Simulation summary

* ReB2-type WB2: r2SCAN meta-GGA shear modulus 274.9 GPa, Young's modulus 643 GPa
* Cu5V2O10 [P-3m1, trigonal]: r2SCAN+U shear modulus 16 GPa, Young's modulus 45 GPa